tetragonal yttrium dicarbide, (001) surface plane, 9.2 Å slab by r²SCAN => density of states N(E) averaged over approximately E$_{F}$ ± 0.2 eV 0.363 states/eV per atom
HfCoAl$_{2}$ (Cmcm), (001) surface plane, 13.2 Å slab by r²SCAN => density of states N(E) averaged over approximately E$_{F}$ ± 0.2 eV 0.365 states/eV per atom